DFT results

Formula; System; Functional; Remark; hop-rate prefactor across [11-1] (Vineyard, harmonic approximation) [THz]; Imaginary frequency at the top of the migration barrier across [11-1], given as a positive number [THz]
the Mo vacancy on Si-terminated C11b MoSi2(112); top atoms shifted to the lowest form found in the cut's own cell; r2SCAN meta-GGA; "not checked against measurements; its lowest form is Si vacancy plus Mo vacancy plus Si adatom; a lower path may exist; a lower form of the defect may exist; may depend on the cell's size; uses lower magnetic states in which it wasn't relaxed; this form of the face wouldn't be stable in equilibrium"; 190; 1.9